Computed values

Calculations on interstitial H at the coincidence interface of C54 TiSi2(001) with Si-terminated 3C-SiC(111) (one solute atom per 0.59 nm², matched at 3:7 surface cells, rotated by 10.7°, SiC strained by 1.6% and 1%, with a the shortest axis and c the longest) with r2SCAN (remark: not checked against measurements; an idealized interface, with no sites tried inside the SiC) yield a segregation energy at the most stable site, relative to an interstitial site in bulk TiSi2 (negative = favourable) of -0.29 eV.